DFT results

Crystal	Space group	Functional	Average volume per atom [A^3/atom]
Cd2Pb2P3Sb	C2	PBEsol	28.4